DFT results

We ran MN15-L on AgSbSe (space group Pnma) and found that its median photon energy hν for optical transitions is 2.922 eV.
We ran r²SCAN on Zr3RuAl3Ge2 (space group P31m) and found that its lattice parameter a is 6.663 Å and its c-axis lattice parameter is 4.057 Å.